DFT results

At the r2SCAN meta-GGA level, Na$_5$Pr$_4$Si$_4$O$_{16}$F (I$\bar{4}$, no. 82) shows an electrons per atom (filled shells, Pr 5d) of 1.2, a band centre from the valence band top (filled shells, Pr 5d) of -2.55 eV, an electrons per atom (filled shells, Si 3p) of 0.9, a band centre from the valence band top (filled shells, Si 3p) of -3.42 eV, an electrons per atom (filled shells, O 2p) of 5.1 and a band centre from the valence band top (filled shells, O 2p) of -1.83 eV. According to r2SCAN meta-GGA, CuMnGaS$_3$ (Cm, no. 8) has an elastic constant (C11) of 127 GPa, an elastic constant (C12) of 43.6 GPa, an elastic constant (C13) of 59.1 GPa, an elastic constant (C22) of 117 GPa, an elastic constant (C23) of 57.1 GPa and an elastic constant (C33) of 114 GPa. According to r²SCAN+U, manganese(III) metaphosphate (MnP$_3$O$_9$) (P$\bar{1}$, no. 2) has a mean spins with what they induce (Mn) of 4 μB. According to r2SCAN meta-GGA, Ti$_2$NbAu (P4/mmm, no. 123) has a theoretical band gap with spin-orbit coupling of 0.00 eV. At the r2SCAN meta-GGA level, MnPa$_2$SeS$_4$ (C2/m, no. 12) shows a sizes of spin moments (with spin-orbit coupling, Mn) of 4.29 μB and a sizes of spin moments (with spin-orbit coupling, Pa) of 0.59 μB. At the r²SCAN+rVV10 level, TlInThCl$_6$ (P$\bar{3}$1c, no. 163) shows a field gradient Vzz (Tl) of 6.13 ×10²¹ V/m², a field gradient's asymmetry (Tl) of 0.00, a field gradient Vzz (In) of 2.03 ×10²¹ V/m², a field gradient's asymmetry (In) of 0.00, a quadrupole coupling size (In) of 37.9 MHz and a highest NQR line (In) of 6.31 MHz. According to r2SCAN meta-GGA, Sr$_2$Pt$_4$Ge$_3$Sb (P$\bar{4}$m2, no. 115) has a volume of 21 Å³ per atom. According to r²SCAN+rVV10, Ba$_2$Ag$_2$S$_3$ (C2/m, no. 12) has a nearest neighbours (Ag–S) of 2.54 Å and a nearest neighbours (Ba–S) of 3.05 Å. According to r2SCAN meta-GGA, RuIr5B4 (C2/m) has a reflectance (450 nm) of 46 %, a reflectance (550 nm) of 51 %, a reflectance (633 nm) of 54 % and a reflectance (650 nm) of 54 %. According to r²SCAN+rVV10, C10H8N4S (P3221) has an electrons per atom (filled shells, C 2p) of 2.7, a band centre from the valence band top (filled shells, C 2p) of -4.67 eV, an electrons per atom (filled shells, H 1s) of 0.7, a band centre from the valence band top (filled shells, H 1s) of -6.37 eV, an electrons per atom (filled shells, N 2p) of 3.4 and a band centre from the valence band top (filled shells, N 2p) of -4.42 eV. According to HSE06 hybrid DFT, CsTi$_2$Br$_7$ (P2$_1$/m, no. 11) has a theoretical band gap of 2.7 eV. According to r2SCAN meta-GGA, Ni6AlSi (P4/mmm) has an electrons per atom (filled shells, Ni 3d) of 8.9, a band centre from the Fermi level (filled shells, Ni 3d) of -1.99 eV, an electrons per atom (filled shells, Al 3p) of 2.5, a band centre from the Fermi level (filled shells, Al 3p) of -4.15 eV, an electrons per atom (filled shells, Si 3p) of 3.1 and a band centre from the Fermi level (filled shells, Si 3p) of -4.97 eV. At the r²SCAN+rVV10 level, C$_{14}$H$_{19}$N$_3$O$_3$ (P2$_1$, no. 4) shows an electrons per atom (filled shells, N 2p) of 3.9 and a band centre from the valence band top (filled shells, N 2p) of -5.42 eV. At the r2SCAN meta-GGA level, Hf$_3$Cu$_2$Zn$_4$ (C2/m, no. 12) shows a formation energy of -0.2 eV per atom. At the r²SCAN+rVV10 shifted to the HSE06 gap level, niobium disulphide (NbS$_2$) (P$\bar{6}$m2, no. 187) shows a theoretical onset above band gap of 0.28 eV, an onset of direct absorption at 10 per μm of 0.76 eV, a direct absorption at 589 nm of 13 per μm and an efficiency of an ideal solar cell 0.5 μm thick by direct absorption of 11.1 %. According to r²SCAN+U, BaCrUO$_6$ (C2, no. 5) has a hole mass (along b) of 2.6 m_e, a hole mass (at 22° from a) of 5.1 m_e and a hole mass (at 21° from [101]) of 16 m_e.